compound & space group & case & theory & result \\
\hline
V4NiPd & P2/m, #10 & - & RPA@r²SCAN & alloy formation enthalpy from the Fmmm parent compounds V2Pd and V2Ni 1.958 meV/atom \\
CdZnSn2As4 & I-4 & at 1.5 GPa & PBE0-1/3 & calculated lowest direct band-gap energy E_dir 1.719 eV \\
Ga2SeTe2 & Cc, #9 & - & r2SCAN & electron effective mass m* 0.31 m_e \\
vanadium dioxide & Pnnm, #58 & using the MnO2 cell parameters & PBEsol & average nearest-neighbor distance ⟨d_NN⟩ 1.854 Å; average nearest-neighbor distance at the 6-coordinate V site 1.876 Å \\